Calculated properties

[mBEEF] ordered Ti1.5Hf1.5V [No. 71], 8 GPa: density of states within about 0.2 eV of the Fermi energy = 1.659 states/eV per atom
[HSE06] LuNi2Ge2 [No. 139]: density of states within about 0.4 eV of the Fermi energy = 0.438 states/eV per atom
[PBEsol] YIrP [P-6m2]: volume per atom = 18 A^3/atom
[r²SCAN] Mg4ZnHgAs4 [No. 156], -4.5% strain along the [0001] axis, no transverse cell relaxation: threshold energy for strong absorption (10 per micrometer) = 1.769 eV, reflectance at 589 nm = 40.70 %, optical constant n at 589 nm = 4.251, Im(ñ) at 589 nm = 1.050, optical constant n at 193 nm = 1.199, Im(ñ) at 193 nm = 2.629
[PBEsol] Mg4ZnGa [P4/mmm]: volume per atom = 20 A^3/atom
[MS2] Hf6PtSn [No. 143] (remark: doubtful: it includes the strain energy of another functional's geometry): formation enthalpy = -0.5 eV atom⁻¹
[MACE-MPA-0 (machine-learned potential)] Sc3VHf3N8 [R-3m]: Hill-averaged shear modulus GH = 145.7 GPa, modulus of elasticity (Hill average) = 355.8 GPa, C11 = 429.3 GPa, C12 = 120.8 GPa, C13 = 110.1 GPa, C33 = 378.4 GPa
[revTPSS] Ni5CuSi4 [No. 123]: density of states within about 0.2 eV of the Fermi energy = 0.350 states/eV per atom
[MACE-MPA-0 (machine-learned potential)] Ga4B3P7 [No. 146]: volume per atom = 16 A^3/atom
[SCAN+rVV10] Hf4SnBN4 [No. 87]: density of states within about 0.2 eV of the Fermi energy = 0.253 states/eV per atom
[MACE-MPA-0 (machine-learned potential)] AgBaCoH6 [No. 216] (remark: without LO-TO splitting): highest-frequency Γ mode without LO–TO splitting = 1766 cm^-1
[HSE06] VAu3 [No. 221] (remark: doubtful): Hill-averaged shear modulus GH = 33.65 GPa, modulus of elasticity (Hill average) = 92.92 GPa, Poisson's ratio (Voigt–Reuss–Hill average) = 0.381, longitudinal acoustic velocity (polycrystalline average) = 3.384 km/s, aggregate shear-wave velocity VS = 1.486 km/s, elastic-constant Debye temperature TD = 192.4 K